DFT results

| crystal | symmetry | theory | result |
|---|---|---|---|
| Sc2Co5GeB2 | P4/mbm | r2SCAN | average QTAIM atomic volume of Sc 9.3 Å^3; average QTAIM atomic volume of Co 12.1 Å^3; average QTAIM atomic volume of Ge 14.7 Å^3; average QTAIM atomic volume of B 8.3 Å^3 |
| NpAg2Tl2S4 | C2/m, No. 12 | r2SCAN | average QTAIM atomic volume of Tl 30.1 Å^3; average QTAIM atomic volume of Ag 18.3 Å^3; average QTAIM atomic volume of Np 19.1 Å^3; average QTAIM atomic volume of S 26.1 Å^3 |
| C11H14Cl2O | P2_1, No. 4 | r2SCAN+rVV10 | average QTAIM atomic volume of C 8.7 Å^3; average QTAIM atomic volume of H 6.4 Å^3; average QTAIM atomic volume of O 18.5 Å^3; average QTAIM atomic volume of Cl 30.0 Å^3 |
| AlZn2CuY4 | R-3m, No. 166 | r2SCAN | average QTAIM atomic volume of Y 17.4 Å^3; average QTAIM atomic volume of Cu 27.1 Å^3; average QTAIM atomic volume of Zn 26.5 Å^3; average QTAIM atomic volume of Al 29.9 Å^3 |
| Cr13V3 | Amm2, No. 38 | r2SCAN | average QTAIM atomic volume of V 11.8 Å^3; average QTAIM atomic volume of Cr 13.2 Å^3 |
| BaEuMgAs2 | Cmc21 | r2SCAN+rVV10 | average QTAIM atomic volume of Ba 30.2 Å^3; average QTAIM atomic volume of Eu 21.3 Å^3; average QTAIM atomic volume of Mg 7.3 Å^3; average QTAIM atomic volume of As 43.1 Å^3 |
| Rb3B12H12At | R-3m, No. 166 | r2SCAN | average QTAIM atomic volume of Rb 29.3 Å^3; average QTAIM atomic volume of B 6.8 Å^3; average QTAIM atomic volume of H 11.6 Å^3; average QTAIM atomic volume of At 55.7 Å^3 |
| MgRbBO3 | P2_13, No. 198 | r2SCAN | average QTAIM atomic volume of Rb 24.9 Å^3; average QTAIM atomic volume of Mg 4.9 Å^3; average QTAIM atomic volume of B 1.7 Å^3; average QTAIM atomic volume of O 17.1 Å^3 |
| Sr5Pu5O18 | P-1 | r2SCAN+U | average QTAIM atomic volume of Sr 16.5 Å^3; average QTAIM atomic volume of Pu 14.9 Å^3; average QTAIM atomic volume of O 14.7 Å^3 |
| LuFeH5 | Cmcm | r2SCAN | average QTAIM atomic volume of Lu 12.9 Å^3; average QTAIM atomic volume of Fe 10.3 Å^3; average QTAIM atomic volume of H 5.6 Å^3 |
| Al4GaRh | I4_1/amd, No. 141 | r2SCAN | average QTAIM atomic volume of Rh 36.8 Å^3; average QTAIM atomic volume of Ga 30.4 Å^3; average QTAIM atomic volume of Al 9.2 Å^3 |
| HgRbSbCl6 | P312, No. 149 | r2SCAN+rVV10 | average QTAIM atomic volume of Rb 29.2 Å^3; average QTAIM atomic volume of Hg 19.9 Å^3; average QTAIM atomic volume of Sb 18.8 Å^3; average QTAIM atomic volume of Cl 34.5 Å^3 |
| IrRhLa4Te2 | P2/m, No. 10 | r2SCAN+rVV10 | average QTAIM atomic volume of La 23.0 Å^3; average QTAIM atomic volume of Rh 31.5 Å^3; average QTAIM atomic volume of Ir 33.1 Å^3; average QTAIM atomic volume of Te 41.1 Å^3 |
| C12H11Br2NO2 | P-1, No. 2 | r2SCAN+rVV10 | average QTAIM atomic volume of C 8.8 Å^3; average QTAIM atomic volume of H 6.2 Å^3; average QTAIM atomic volume of O 16.6 Å^3; average QTAIM atomic volume of N 12.8 Å^3; average QTAIM atomic volume of Br 34.2 Å^3 |
| In4Au4Ba3 | Immm, No. 71 | r2SCAN | average QTAIM atomic volume of Ba 28.3 Å^3; average QTAIM atomic volume of Au 32.1 Å^3; average QTAIM atomic volume of In 26.6 Å^3 |
| Ni12Y2P7 | P-6, No. 174 | r2SCAN | average QTAIM atomic volume of Y 13.4 Å^3; average QTAIM atomic volume of Ni 10.6 Å^3; average QTAIM atomic volume of P 14.6 Å^3 |
| GaIn5Ag | C2/c, No. 15 | r2SCAN | average QTAIM atomic volume of Ag 21.9 Å^3; average QTAIM atomic volume of In 24.8 Å^3; average QTAIM atomic volume of Ga 22.3 Å^3 |
| Ba4PSe2Cl | P2/m, No. 10 | r2SCAN+rVV10 | average QTAIM atomic volume of Ba 29.0 Å^3; average QTAIM atomic volume of P 44.4 Å^3; average QTAIM atomic volume of Se 43.3 Å^3; average QTAIM atomic volume of Cl 35.1 Å^3 |
| Ca3Mg2Zn7 | R-3m | r2SCAN | average QTAIM atomic volume of Ca 15.0 Å^3; average QTAIM atomic volume of Mg 7.9 Å^3; average QTAIM atomic volume of Zn 25.1 Å^3 |
| BaLi2SiSe4 | I-42m, No. 121 | r2SCAN+rVV10 | average QTAIM atomic volume of Li 4.2 Å^3; average QTAIM atomic volume of Ba 27.0 Å^3; average QTAIM atomic volume of Si 8.0 Å^3; average QTAIM atomic volume of Se 38.9 Å^3 |
| TaTlRb2Se4 | I-42m, No. 121 | r2SCAN+rVV10 | average QTAIM atomic volume of Rb 28.3 Å^3; average QTAIM atomic volume of Tl 33.3 Å^3; average QTAIM atomic volume of Ta 16.3 Å^3; average QTAIM atomic volume of Se 39.8 Å^3 |
| C4H12N10O8 | P-1, No. 2 | r2SCAN+rVV10 | average QTAIM atomic volume of C 6.4 Å^3; average QTAIM atomic volume of H 2.3 Å^3; average QTAIM atomic volume of O 16.5 Å^3; average QTAIM atomic volume of N 11.9 Å^3 |
| RbAg2TaS4 | Ama2 | r2SCAN+rVV10 | average QTAIM atomic volume of Rb 30.7 Å^3; average QTAIM atomic volume of Ag 22.1 Å^3; average QTAIM atomic volume of Ta 13.8 Å^3; average QTAIM atomic volume of S 32.1 Å^3 |
| Ag2Mg3Sc | P6_3/mmc, No. 194 | r2SCAN | average QTAIM atomic volume of Sc 14.3 Å^3; average QTAIM atomic volume of Mg 8.1 Å^3; average QTAIM atomic volume of Ag 40.9 Å^3 |
| Sr2YPt4In3 | P-4m2 | r2SCAN | average QTAIM atomic volume of Sr 19.9 Å^3; average QTAIM atomic volume of Y 16.6 Å^3; average QTAIM atomic volume of Pt 30.3 Å^3; average QTAIM atomic volume of In 21.5 Å^3 |
| Bi3Au8Sr | P3m1, No. 156 | r2SCAN | average QTAIM atomic volume of Sr 17.7 Å^3; average QTAIM atomic volume of Au 21.3 Å^3; average QTAIM atomic volume of Bi 25.5 Å^3 |
| Al2Zn6Ag | C2/m, No. 12 | r2SCAN | average QTAIM atomic volume of Ag 21.4 Å^3; average QTAIM atomic volume of Zn 16.5 Å^3; average QTAIM atomic volume of Al 12.2 Å^3 |
| Y3CS2 | C2/m, No. 12 | r2SCAN | average QTAIM atomic volume of Y 14.6 Å^3; average QTAIM atomic volume of C 21.4 Å^3; average QTAIM atomic volume of S 26.6 Å^3 |
| AuAgMg4 | C2/m, No. 12 | r2SCAN | average QTAIM atomic volume of Mg 7.7 Å^3; average QTAIM atomic volume of Ag 40.3 Å^3; average QTAIM atomic volume of Au 42.6 Å^3 |
| IrTi2CaO8 | Cmmm, No. 65 | r2SCAN | average QTAIM atomic volume of Ca 10.6 Å^3; average QTAIM atomic volume of Ti 7.2 Å^3; average QTAIM atomic volume of Ir 10.5 Å^3; average QTAIM atomic volume of O 12.7 Å^3 |
| Co5Fe6Mn | Cmmm, No. 65 | r2SCAN | average QTAIM atomic volume of Mn 11.3 Å^3; average QTAIM atomic volume of Fe 11.2 Å^3; average QTAIM atomic volume of Co 12.0 Å^3 |
| OsCa3LiO6 | R-3c, No. 167 | r2SCAN | average QTAIM atomic volume of Li 3.3 Å^3; average QTAIM atomic volume of Ca 11.6 Å^3; average QTAIM atomic volume of Os 10.3 Å^3; average QTAIM atomic volume of O 14.1 Å^3 |